DFT results

compound; space group; case; method; remark; result
ordered Cd0.8Zn0.2Te; No. 82; temperature: 300, mass of: Zn, mass: 112.4; Boltzmann equation in PET-MAD, on a structure that the potential relaxed and DFT didn't, with Zn's mass set to 112.4; -; "mean phonon thermal conductivity at 300 K from ML-potential Boltzmann transport with mass substitution on one element 5.06 W/m·K; lattice thermal conductivity along the most conductive direction at 300 K from the Boltzmann transport equation (machine-learned potential, atomic mass of one element changed) 5.19 W/m·K; Boltzmann-transport lattice thermal conductivity κl along the poorest-conducting direction at 300 K from a machine-learned force field after mass substitution on one element 4.79 W/m·K; lattice thermal conductivity anisotropy ratio κ_max/κ_min at 300 K (BTE, machine-learned potential, one element's mass changed) 1.08; mean lattice thermal conductivity κl at 300 K from Boltzmann transport using an ML potential, with all elements monoisotopic and one assigned a different mass 5.12 W/m·K; average fractional linewidth Γ/ω at T = 300 K from the ML-potential phonon BTE with a fictitious mass for one atomic species 2.32 %"
Na2GaAlO4; No. 166; temperature: 300, mass of: Na, mass: 107.9; Boltzmann equation in PET-MAD, on a structure that the potential relaxed and DFT didn't, with Na's mass set to 107.9; -; "mean phonon thermal conductivity at 300 K from ML-potential Boltzmann transport with mass substitution on one element 12.26 W/m·K; lattice thermal conductivity along the most conductive direction at 300 K from the Boltzmann transport equation (machine-learned potential, atomic mass of one element changed) 14.39 W/m·K; Boltzmann-transport lattice thermal conductivity κl along the poorest-conducting direction at 300 K from a machine-learned force field after mass substitution on one element 7.99 W/m·K; lattice thermal conductivity anisotropy ratio κ_max/κ_min at 300 K (BTE, machine-learned potential, one element's mass changed) 1.80; mean lattice thermal conductivity κl at 300 K from Boltzmann transport using an ML potential, with all elements monoisotopic and one assigned a different mass 12.30 W/m·K; average fractional linewidth Γ/ω at T = 300 K from the ML-potential phonon BTE with a fictitious mass for one atomic species 1.77 %"
Al2IrO6; P42/mnm; temperature: 300, mass of: Al, mass: 45.0; Boltzmann equation in PET-OMat, on a structure that the potential relaxed and DFT didn't, with Al's mass set to 45; without scattering by electrons or spins; "mean phonon thermal conductivity at 300 K from ML-potential Boltzmann transport with mass substitution on one element 25.53 W/m·K; lattice thermal conductivity along the most conductive direction at 300 K from the Boltzmann transport equation (machine-learned potential, atomic mass of one element changed) 26.59 W/m·K; Boltzmann-transport lattice thermal conductivity κl along the poorest-conducting direction at 300 K from a machine-learned force field after mass substitution on one element 25.00 W/m·K; lattice thermal conductivity anisotropy ratio κ_max/κ_min at 300 K (BTE, machine-learned potential, one element's mass changed) 1.06; mean lattice thermal conductivity κl at 300 K from Boltzmann transport using an ML potential, with all elements monoisotopic and one assigned a different mass 25.99 W/m·K; a-axis lattice thermal conductivity at 300 K (BTE, machine-learned potential, atomic mass of one element modified) 25.00 W/m·K"
dimagnesium silicate; No. 227; temperature: 300, mass of: Mg, mass: 51.0; Boltzmann equation in PET-OMat, on a structure that the potential relaxed and DFT didn't, with Mg's mass set to 51; -; "mean phonon thermal conductivity at 300 K from ML-potential Boltzmann transport with mass substitution on one element 20.74 W/m·K; lattice thermal conductivity along the most conductive direction at 300 K from the Boltzmann transport equation (machine-learned potential, atomic mass of one element changed) 20.74 W/m·K; Boltzmann-transport lattice thermal conductivity κl along the poorest-conducting direction at 300 K from a machine-learned force field after mass substitution on one element 20.74 W/m·K; lattice thermal conductivity anisotropy ratio κ_max/κ_min at 300 K (BTE, machine-learned potential, one element's mass changed) 1.00; mean lattice thermal conductivity κl at 300 K from Boltzmann transport using an ML potential, with all elements monoisotopic and one assigned a different mass 21.57 W/m·K; average fractional linewidth Γ/ω at T = 300 K from the ML-potential phonon BTE with a fictitious mass for one atomic species 1.17 %"
Sr3Ga2Ge4O14; P321; temperature: 300, mass of: Sr, mass: 40.1; Boltzmann equation in PET-MAD, on a structure that the potential relaxed and DFT didn't, with Sr's mass set to 40.1; -; "mean phonon thermal conductivity at 300 K from ML-potential Boltzmann transport with mass substitution on one element 2.85 W/m·K; lattice thermal conductivity along the most conductive direction at 300 K from the Boltzmann transport equation (machine-learned potential, atomic mass of one element changed) 3.41 W/m·K; Boltzmann-transport lattice thermal conductivity κl along the poorest-conducting direction at 300 K from a machine-learned force field after mass substitution on one element 2.58 W/m·K; lattice thermal conductivity anisotropy ratio κ_max/κ_min at 300 K (BTE, machine-learned potential, one element's mass changed) 1.32; mean lattice thermal conductivity κl at 300 K from Boltzmann transport using an ML potential, with all elements monoisotopic and one assigned a different mass 2.89 W/m·K; average fractional linewidth Γ/ω at T = 300 K from the ML-potential phonon BTE with a fictitious mass for one atomic species 2.17 %"
MgNiGe3O8; R-3m; temperature: 300, mass of: Ge, mass: 58.7; Boltzmann equation in PET-OMat, on a structure that the potential relaxed and DFT didn't, with Ge's mass set to 58.7; -; "mean phonon thermal conductivity at 300 K from ML-potential Boltzmann transport with mass substitution on one element 10.71 W/m·K; lattice thermal conductivity along the most conductive direction at 300 K from the Boltzmann transport equation (machine-learned potential, atomic mass of one element changed) 13.75 W/m·K; Boltzmann-transport lattice thermal conductivity κl along the poorest-conducting direction at 300 K from a machine-learned force field after mass substitution on one element 4.62 W/m·K; lattice thermal conductivity anisotropy ratio κ_max/κ_min at 300 K (BTE, machine-learned potential, one element's mass changed) 2.97; mean lattice thermal conductivity κl at 300 K from Boltzmann transport using an ML potential, with all elements monoisotopic and one assigned a different mass 10.91 W/m·K; average fractional linewidth Γ/ω at T = 300 K from the ML-potential phonon BTE with a fictitious mass for one atomic species 2.10 %"
scandium orthoaluminate; No. 11; temperature: 300, mass of: Sc, mass: 96.0; Boltzmann equation in PET-MAD, on a structure that the potential relaxed and DFT didn't, with Sc's mass set to 96; -; "mean phonon thermal conductivity at 300 K from ML-potential Boltzmann transport with mass substitution on one element 21.76 W/m·K; lattice thermal conductivity along the most conductive direction at 300 K from the Boltzmann transport equation (machine-learned potential, atomic mass of one element changed) 31.18 W/m·K; Boltzmann-transport lattice thermal conductivity κl along the poorest-conducting direction at 300 K from a machine-learned force field after mass substitution on one element 16.30 W/m·K; lattice thermal conductivity anisotropy ratio κ_max/κ_min at 300 K (BTE, machine-learned potential, one element's mass changed) 1.91; mean lattice thermal conductivity κl at 300 K from Boltzmann transport using an ML potential, with all elements monoisotopic and one assigned a different mass 21.77 W/m·K; average fractional linewidth Γ/ω at T = 300 K from the ML-potential phonon BTE with a fictitious mass for one atomic species 1.30 %"
LaScSe3; No. 62; temperature: 300, grain: 10, mass of: Sc, mass: 102.9; Boltzmann equation in PET-MAD, on a structure that the potential relaxed and DFT didn't, with Sc's mass set to 102.9; -; "mean phonon thermal conductivity at 300 K from ML-potential Boltzmann transport with mass substitution on one element 1.34 W/m·K; lattice thermal conductivity along the most conductive direction at 300 K from the Boltzmann transport equation (machine-learned potential, atomic mass of one element changed) 1.84 W/m·K; Boltzmann-transport lattice thermal conductivity κl along the poorest-conducting direction at 300 K from a machine-learned force field after mass substitution on one element 1.05 W/m·K; lattice thermal conductivity anisotropy ratio κ_max/κ_min at 300 K (BTE, machine-learned potential, one element's mass changed) 1.75; mean lattice thermal conductivity κl at 300 K from Boltzmann transport using an ML potential, with all elements monoisotopic and one assigned a different mass 1.35 W/m·K; average fractional linewidth Γ/ω at T = 300 K from the ML-potential phonon BTE with a fictitious mass for one atomic species 2.03 %"
stannite-type Cu2CdSiTe4; -; temperature: 300, mass of: Cd, mass: 200.6; Boltzmann equation in PET-MAD, on a structure that the potential relaxed and DFT didn't, with Cd's mass set to 200.6; -; "mean phonon thermal conductivity at 300 K from ML-potential Boltzmann transport with mass substitution on one element 4.00 W/m·K; lattice thermal conductivity along the most conductive direction at 300 K from the Boltzmann transport equation (machine-learned potential, atomic mass of one element changed) 4.11 W/m·K; Boltzmann-transport lattice thermal conductivity κl along the poorest-conducting direction at 300 K from a machine-learned force field after mass substitution on one element 3.76 W/m·K; lattice thermal conductivity anisotropy ratio κ_max/κ_min at 300 K (BTE, machine-learned potential, one element's mass changed) 1.09; mean lattice thermal conductivity κl at 300 K from Boltzmann transport using an ML potential, with all elements monoisotopic and one assigned a different mass 4.07 W/m·K; average fractional linewidth Γ/ω at T = 300 K from the ML-potential phonon BTE with a fictitious mass for one atomic species 1.47 %"
MgCd4Te5; I-4m2; temperature: 300, mass of: Cd, mass: 200.6; Boltzmann equation in PET-MAD, on a structure that the potential relaxed and DFT didn't, with Cd's mass set to 200.6; -; "mean phonon thermal conductivity at 300 K from ML-potential Boltzmann transport with mass substitution on one element 2.92 W/m·K; lattice thermal conductivity along the most conductive direction at 300 K from the Boltzmann transport equation (machine-learned potential, atomic mass of one element changed) 3.03 W/m·K; Boltzmann-transport lattice thermal conductivity κl along the poorest-conducting direction at 300 K from a machine-learned force field after mass substitution on one element 2.70 W/m·K; lattice thermal conductivity anisotropy ratio κ_max/κ_min at 300 K (BTE, machine-learned potential, one element's mass changed) 1.12; mean lattice thermal conductivity κl at 300 K from Boltzmann transport using an ML potential, with all elements monoisotopic and one assigned a different mass 2.97 W/m·K; average fractional linewidth Γ/ω at T = 300 K from the ML-potential phonon BTE with a fictitious mass for one atomic species 1.90 %"
sodium zinc orthosilicate; No. 7; temperature: 300, mass of: Na, mass: 107.9; Boltzmann equation in PET-MAD, on a structure that the potential relaxed and DFT didn't, with Na's mass set to 107.9; -; "mean phonon thermal conductivity at 300 K from ML-potential Boltzmann transport with mass substitution on one element 3.11 W/m·K; lattice thermal conductivity along the most conductive direction at 300 K from the Boltzmann transport equation (machine-learned potential, atomic mass of one element changed) 4.15 W/m·K; Boltzmann-transport lattice thermal conductivity κl along the poorest-conducting direction at 300 K from a machine-learned force field after mass substitution on one element 2.53 W/m·K; lattice thermal conductivity anisotropy ratio κ_max/κ_min at 300 K (BTE, machine-learned potential, one element's mass changed) 1.64; mean lattice thermal conductivity κl at 300 K from Boltzmann transport using an ML potential, with all elements monoisotopic and one assigned a different mass 3.12 W/m·K; average fractional linewidth Γ/ω at T = 300 K from the ML-potential phonon BTE with a fictitious mass for one atomic species 3.22 %"
ordered In1.5Ga0.5O3; No. 206; temperature: 300, mass of: Ga, mass: 50.9; Boltzmann equation in PET-MAD, on a structure that the potential relaxed and DFT didn't, with Ga's mass set to 50.9; -; "mean phonon thermal conductivity at 300 K from ML-potential Boltzmann transport with mass substitution on one element 7.69 W/m·K; lattice thermal conductivity along the most conductive direction at 300 K from the Boltzmann transport equation (machine-learned potential, atomic mass of one element changed) 7.69 W/m·K; Boltzmann-transport lattice thermal conductivity κl along the poorest-conducting direction at 300 K from a machine-learned force field after mass substitution on one element 7.69 W/m·K; lattice thermal conductivity anisotropy ratio κ_max/κ_min at 300 K (BTE, machine-learned potential, one element's mass changed) 1.00; mean lattice thermal conductivity κl at 300 K from Boltzmann transport using an ML potential, with all elements monoisotopic and one assigned a different mass 7.70 W/m·K; average fractional linewidth Γ/ω at T = 300 K from the ML-potential phonon BTE with a fictitious mass for one atomic species 2.24 %"
magnesium carbonate; No. 167; temperature: 300, mass of: Mg, mass: 50.9; Boltzmann equation in PET-MAD, on a structure that the potential relaxed and DFT didn't, with Mg's mass set to 50.9; -; "mean phonon thermal conductivity at 300 K from ML-potential Boltzmann transport with mass substitution on one element 10.57 W/m·K; lattice thermal conductivity along the most conductive direction at 300 K from the Boltzmann transport equation (machine-learned potential, atomic mass of one element changed) 10.80 W/m·K; Boltzmann-transport lattice thermal conductivity κl along the poorest-conducting direction at 300 K from a machine-learned force field after mass substitution on one element 10.46 W/m·K; lattice thermal conductivity anisotropy ratio κ_max/κ_min at 300 K (BTE, machine-learned potential, one element's mass changed) 1.03; mean lattice thermal conductivity κl at 300 K from Boltzmann transport using an ML potential, with all elements monoisotopic and one assigned a different mass 11.01 W/m·K; average fractional linewidth Γ/ω at T = 300 K from the ML-potential phonon BTE with a fictitious mass for one atomic species 0.90 %"